Calculated properties

crystal  case  functional  result
gaseous WO2(OH)⁻  singlet, anion of: hydroxodioxotungsten  ωB97X-D3(BJ)  shortest centre–ligand W–O bond distance 1.734 Å; maximum W–O distance (central atom to ligand) 1.935 Å; O-W-O bond angle (min.) 116 degrees; largest O–W–O bond angle 123 degrees
gaseous WOCl4(OH2)  name: aquatetrachlorooxotungsten  ωB97X-D3(BJ)  shortest centre–ligand W–O bond distance 1.663 Å; maximum W–O distance (central atom to ligand) 2.410 Å; shortest centre–ligand W–Cl bond distance 2.283 Å; maximum W–Cl distance (central atom to ligand) 2.315 Å; Cl-W-Cl bond angle (min.) 88 degrees; largest Cl–W–Cl bond angle 162 degrees
gaseous WO2(OH)2  -  PBE0-D3(BJ)  shortest W-O distance, centre to ligand 1.698 Å; longest W–O coordination distance at the W center 1.875 Å; intrinsic atomic orbital charge on the central W 1.96 e; q_Bader(W), central atom 2.95 e
gaseous WO2(OMe)  name: methoxodioxotungsten  ωB97X-D3(BJ)  shortest centre–ligand W–O bond distance 1.707 Å; maximum W–O distance (central atom to ligand) 1.860 Å; O-W-O bond angle (min.) 112 degrees; largest O–W–O bond angle 120 degrees
gaseous WO2(OtBu)2  -  PBE0-D3(BJ)  shortest W-O distance, centre to ligand 1.707 Å; longest W–O coordination distance at the W center 1.856 Å; intrinsic atomic orbital charge on the central W 1.92 e; q_Bader(W), central atom 2.94 e
gaseous WO(OH)2  name: dihydroxooxotungsten  ωB97X-D3(BJ)  shortest centre–ligand W–O bond distance 1.682 Å; maximum W–O distance (central atom to ligand) 1.862 Å; O-W-O bond angle (min.) 118 degrees; largest O–W–O bond angle 125 degrees
gaseous WO2(OEt)2  name: diethoxodioxotungsten  ωB97X-D3(BJ)  shortest centre–ligand W–O bond distance 1.708 Å; maximum W–O distance (central atom to ligand) 1.866 Å; O-W-O bond angle (min.) 107 degrees; largest O–W–O bond angle 111 degrees
gaseous WO3⁺  doublet, cation of: tungsten trioxide  ωB97X-D3(BJ)  shortest centre–ligand W–O bond distance 1.672 Å; maximum W–O distance (central atom to ligand) 1.846 Å; O-W-O bond angle (min.) 103 degrees; largest O–W–O bond angle 106 degrees